DFT results

When RaGaO6I [P312, trigonal] is calculated with r²SCAN+D4, the minimum optical phonon frequency ω_min at the Γ point (imaginary modes negative) is 79.12 cm⁻¹, the average high-frequency dielectric constant is 3.216, the directionally averaged long-wavelength refractive index is 1.793 and the birefringence (n_e − n_o) is -0.077. We ran r²SCAN on Ga2Al3N5 [R3m] (-3.6% biaxial strain in the (0001) plane, other dimensions held) and found that its strain energy per atom is 51.32 meV/atom and its average in-plane normal stress (+ tensile, − compressive) is -22.37 GPa. When InAl2NP2 [Imm2] (-1.5% biaxial strain in the (001) plane) is calculated with HSE, the calculated VBM–CBM gap is 1.72 eV. We ran r²SCAN on YLiO2 [P6_3/mmc, hexagonal] and found that its D_calc is 3.532 g/cm³, its mean nearest-neighbour (NN) spacing is 1.902 angstrom, its lattice parameter a is 3.474 angstrom, its lattice parameter c is 11.50 angstrom and its Li-site bond length averaged over the 2 nearest neighbours is 1.773 angstrom. Experiment gives YLiO2 (phase not stated) a density of 4.12 g/cm³. When TiNb2Ru [F-43m, cubic] (at p = 9 GPa) is calculated with PET-OMat-S (machine-learned potential), the minimum optical phonon frequency ω_min at the Γ point (imaginary modes negative) is 195.3 cm⁻¹. When BiSb3S4Br4 [P1, triclinic] is calculated with DFT-LDA, the effective mass of electrons is 0.28 m_0. When Ga4BAs5 [R3m, rhombohedral] (+0.5% uniaxial deformation along [11-20]) is calculated with PBE0, the mean atomic volume is 21.1 Å³/atom. We ran r²SCAN+D3(BJ) on Ba2CaCl6 [P-62m] and found that its calculated minimum direct band gap is 4.606 eV. We ran rev-vdW-DF2 on Rb2TaSCl5 [I4mm, tetragonal] and found that its single-crystal elastic constant C33 is 23.81 GPa, its single-crystal elastic constant C44 is 10.71 GPa, its Poisson's ratio ν_H in the Hill approximation is 0.276, its longitudinal wave velocity of the polycrystalline aggregate is 2.793 km/s, its isotropic aggregate V_S is 1.554 km/s and its elastic-constant Debye temperature T_D is 170.0 K. When NaF3 [R-3m] is calculated with HSE, the D_calc is 2.752 g/cm³, the mean nearest-neighbour (NN) spacing is 1.845 angstrom, the lattice parameter a is 4.561 angstrom, the lattice parameter c is 8.035 angstrom and the Na-site bond length averaged over the 14 nearest neighbours is 2.738 angstrom. When Sc3Cu4Si2 [P-62m, hexagonal] is calculated with r²SCAN+SOC, the electronic DOS in a window of about ±0.2 eV centered on the Fermi energy is 0.498 states/eV per atom. We ran vdW-DF3-opt1 on MgSn2HgTe4 [P2/m, monoclinic] and found that its calculated VBM–CBM gap is 0.00 eV. We ran WC on TiGa2Al [I-4m2, tetragonal] (with the lattice vectors of ZrGa2Al) and found that its electronic DOS in a window of about ±0.2 eV centered on the Fermi energy is 0.405 states/eV per atom and its average v_F is 5.186 10⁵ m/s. When BaMgAg [P4/nmm, tetragonal] is calculated with r²SCAN, the direction-averaged ω_p is 4.090 eV, the in-plane Drude plasma frequency is 4.723 eV, the intraband plasma energy for polarisation parallel to the c axis is 2.359 eV, the ρ × λ (directional average) is 16.47 10⁻¹⁶ Ω m², the resistivity–mean free path product in the basal plane is 12.60 10⁻¹⁶ Ω m² and the bulk resistivity × MFP, c direction is 42.77 10⁻¹⁶ Ω m². We ran r²SCAN on NaAuBaSe2 [P2/c] (on the lattice of NaAuPbSe2) (remark: without LO-TO splitting) and found that its highest Γ-point phonon frequency is 245 cm⁻¹. We ran GGA-PBEsol on Mg4TeS2Se [Pmm2, orthorhombic] and found that its effective mass of electrons is 0.24 m_0. When Na2SnGeCl6 [R3] is calculated with DFT-LDA, the formation energy is -1.42 eV/atom. We ran AM05 on Li2SnGeSe2S2 [Fmm2, orthorhombic] and found that its mean atomic volume is 21.9 Å³/atom. When MgYNi2P2 [P-3m1, trigonal] is calculated with SevenNet-l3i5 (machine-learned potential) (remark: without LO-TO splitting), the highest Γ-point phonon frequency is 354 cm⁻¹. When SiSTe [P2_1/c, monoclinic] is calculated with r²SCAN+D3(BJ), the calculated VBM–CBM gap is 2.19 eV. We ran HSE on CaCuTeF [P4/nmm, tetragonal] (+1.5% (001) biaxial strain, out-of-plane dimension fixed) and found that its calculated minimum direct band gap is 2.497 eV, its strain energy per atom is 3.691 meV/atom and its average in-plane normal stress (+ tensile, − compressive) is 1.988 GPa. When TaVAl2 [P4/mmm, tetragonal] is calculated with GGA-PBEsol, the bulk resistivity × MFP, c direction is 8.867 10⁻¹⁶ Ω m². We ran WC on Ag2Ga2SeSTe2 [C2] and found that its formation energy is -0.31 eV/atom. We ran HSE on La2MgZnN [P4/mmm] (at 3 GPa) and found that its minimum optical phonon frequency ω_min at the Γ point (imaginary modes negative) is -46.71 cm⁻¹.